compound & method & remark & result \\
\hline
one Cl atom replacing one O atom in amorphous In-Ga oxide (In:Ga atomic ratio 2:1) & HISS & a learned potential made the glass; not checked against measurements; only 4 of 8 sites gave a value; the sites that gave a value needn't be typical & O vacancy filling energy standard deviation across sites (½Cl$_{2}$ as the source, initial charge 0, final charge +1, Fermi energy at the CBM) 0.66 eV; O vacancy filling energy standard deviation across sites (½Cl$_{2}$ as the source, initial charge +2, final charge +1, Fermi energy at the CBM) 0.38 eV \\
chlorine substituting for oxygen in amorphous indium gallium zinc oxide (In:Ga:Zn = 4:1:1) & HSE06 (relaxed in HSE06) & a learned potential made the glass; not checked against measurements; the sites that gave a value needn't be typical & O vacancy filling energy standard deviation across sites (½Cl$_{2}$ as the source, initial charge +2, final charge +1, Fermi energy at the CBM) 0.69 eV \\
N on O's site in amorphous InGaZnO4 of low density (4.75 g/cm³) & DFT-HSE06 & a learned potential made the glass; not checked against measurements, and a related check on crystals missed & O vacancy filling energy standard deviation across sites (½N$_{2}$ as the source, initial charge 0, final charge -1, Fermi energy at the CBM) 0.63 eV \\
one Cl atom replacing one O atom in amorphous In-Ga oxide (In:Ga atomic ratio 1:1) & HSE06 (relaxed in HSE06) & a learned potential made the glass; not checked against measurements & O vacancy filling energy standard deviation across sites (½Cl$_{2}$ as the source, initial charge +2, final charge +1, Fermi energy at the CBM) 0.70 eV \\
N on O's site in amorphous In-Ga-Zn oxide (In:Ga:Zn = 3:1:2) & DFT-HSE06 & a learned potential made the glass; not checked against measurements, and a related check on crystals missed; the sites that gave a value needn't be typical & O vacancy filling energy standard deviation across sites (½N$_{2}$ as the source, initial charge 0, final charge -1, Fermi energy at the CBM) 0.35 eV; O vacancy filling energy standard deviation across sites (½N$_{2}$ as the source, initial charge +2, final charge -1, Fermi energy at the CBM) 0.97 eV \\
chlorine substituting for oxygen in amorphous indium gallium zinc oxide (In:Ga:Zn = 3:1:1) & DFT-r2SCAN & a learned potential made the glass; not checked against measurements & O vacancy filling energy standard deviation across sites (½Cl$_{2}$ as the source, initial charge 0, final charge +1, Fermi energy at the CBM) 0.60 eV; O vacancy filling energy standard deviation across sites (½Cl$_{2}$ as the source, initial charge +2, final charge +1, Fermi energy at the CBM) 0.53 eV \\
nitrogen substituting for oxygen in amorphous indium gallium zinc oxide (In:Ga:Zn = 1:4:1) & DD-PBE0 & a learned potential made the glass; not checked against measurements, and a related check on crystals missed & O vacancy filling energy standard deviation across sites (½N$_{2}$ as the source, initial charge 0, final charge -1, Fermi energy at the CBM) 0.56 eV; O vacancy filling energy standard deviation across sites (½N$_{2}$ as the source, initial charge +2, final charge -1, Fermi energy at the CBM) 0.77 eV \\
fluorine incorporated in place of oxygen in the amorphous Ga$_{2}$O$_{3}$ network & DD-PBE0 & a learned potential made the glass; not checked against measurements & O vacancy filling energy standard deviation across sites (½F$_{2}$ as the source, initial charge 0, final charge +1, Fermi energy at the CBM) 0.29 eV; O vacancy filling energy standard deviation across sites (½F$_{2}$ as the source, initial charge +2, final charge +1, Fermi energy at the CBM) 0.59 eV \\
F on O's site in amorphous In-Ga-Zn oxide (In:Ga:Zn = 2:1:2) & DFT-r2SCAN & a learned potential made the glass; not checked against measurements; the sites that gave a value needn't be typical & O vacancy filling energy standard deviation across sites (½F$_{2}$ as the source, initial charge 0, final charge +1, Fermi energy at the CBM) 0.37 eV \\
nitrogen substituting for oxygen in amorphous indium gallium zinc oxide (In:Ga:Zn = 1:1:2) & DFT-HSE06 & a learned potential made the glass; not checked against measurements, and a related check on crystals missed & O vacancy filling energy standard deviation across sites (½N$_{2}$ as the source, initial charge 0, final charge -1, Fermi energy at the CBM) 0.51 eV; O vacancy filling energy standard deviation across sites (½N$_{2}$ as the source, initial charge +2, final charge -1, Fermi energy at the CBM) 0.58 eV \\
one F atom replacing one O atom in amorphous In-Ga oxide (In:Ga atomic ratio 3:1) & DD-PBE0 & a learned potential made the glass; not checked against measurements; the sites that gave a value needn't be typical & O vacancy filling energy standard deviation across sites (½F$_{2}$ as the source, initial charge 0, final charge +1, Fermi energy at the CBM) 0.36 eV \\